Calculated properties

BaSr2ZrAl2O9 (space group P-3m1, #164) (-0.5% equibiaxial strain in (0001)) was studied in PBEsol, where its computed VBM–CBM gap equals 0.0 eV.

In2GaP2As (space group C2, #5) was studied in HSE06, where its computed VBM–CBM gap equals 1.3 eV.